compound  symmetry  method  remark  result  observed
GaAl2BSb4  Pm  r²SCAN  -  ρ 4.921 g/cm^3; ⟨d_NN⟩ 2.485 Å; lattice parameter along the a axis 5.971 Å; b-axis length 4.173 Å; c-axis lattice parameter 8.418 Å; β (conventional cell) 90.11 °  -
BiTaO₄  No. 15  r²SCAN  -  ρ 9.530 g/cm^3; ⟨d_NN⟩ 1.994 Å; lattice parameter along the a axis 7.106 Å; b-axis length 11.19 Å; c-axis lattice parameter 5.042 Å; β (conventional cell) 127.9 °  BiTaO4 (phase not stated): density 9.149 g/cm³ (from XRD lattice parameters)
LaPd₂Al  No. 166  r²SCAN  -  ρ 7.525 g/cm^3; ⟨d_NN⟩ 2.735 Å; lattice parameter along the a axis 4.393 Å; c-axis lattice parameter 15.00 Å; ⟨d⟩ from the Al site to its 6 NNs 2.609 Å  -
TaVWRu  P4mm  r²SCAN  -  ρ 14.18 g/cm^3; ⟨d_NN⟩ 2.667 Å; lattice parameter along the a axis 3.112 Å; c-axis lattice parameter 6.251 Å; ⟨d⟩ from the W site to its 14 NNs 2.879 Å  -
Na4PdPtH4  Cmmm  r²SCAN  -  ρ 4.675 g/cm^3; ⟨d_NN⟩ 1.949 Å; lattice parameter along the a axis 5.038 Å; b-axis length 11.13 Å; c-axis lattice parameter 5.034 Å; ⟨d⟩ from the Na site to its 5 NNs 2.490 Å  -
Cd₃Zn₄Se₇  No. 160  r²SCAN  -  ρ 5.408 g/cm^3; ⟨d_NN⟩ 2.502 Å; lattice parameter along the a axis 4.133 Å; c-axis lattice parameter 71.71 Å; ⟨d⟩ from the Se site to its 4 NNs 2.544 Å  -
Gd₂MnCo₂  No. 71  PBEsol  not the ground state  ρ 9.445 g/cm^3; ⟨d_NN⟩ 2.556 Å; lattice parameter along the a axis 3.895 Å; b-axis length 5.215 Å; c-axis lattice parameter 8.436 Å; ⟨d⟩ from the Gd site to its 15 NNs 3.110 Å  -
TiCu₂Co₂  No. 139  r²SCAN  -  ρ 7.936 g/cm^3; ⟨d_NN⟩ 2.488 Å; lattice parameter along the a axis 3.048 Å; c-axis lattice parameter 13.19 Å; ⟨d⟩ from the Co site to its 14 NNs 2.663 Å  -
Ga2Al5P4Bi3  R3m  r²SCAN  -  ρ 4.865 g/cm^3; ⟨d_NN⟩ 2.461 Å; lattice parameter along the a axis 4.122 Å; c-axis lattice parameter 71.34 Å; ⟨d⟩ from the Bi site to its 4 NNs 2.656 Å  -
KRbAg₂ZrTe₄  No. 3  HSE06  -  ρ 4.898 g/cm^3; ⟨d_NN⟩ 3.004 Å; lattice parameter along the a axis 6.559 Å; b-axis length 6.543 Å; c-axis lattice parameter 8.059 Å; β (conventional cell) 112.6 °  -
Mg₃ZnS₂Se₂  No. 160  r²SCAN  -  ρ 3.171 g/cm^3; ⟨d_NN⟩ 2.449 Å; lattice parameter along the a axis 4.047 Å; c-axis lattice parameter 39.92 Å; ⟨d⟩ from the Zn site to its 4 NNs 2.410 Å  -
SrPt₂ZnGa  No. 119  r²SCAN  -  ρ 10.24 g/cm^3; ⟨d_NN⟩ 2.696 Å; lattice parameter along the a axis 4.244 Å; c-axis lattice parameter 11.04 Å; ⟨d⟩ from the Ga site to its 8 NNs 2.774 Å  -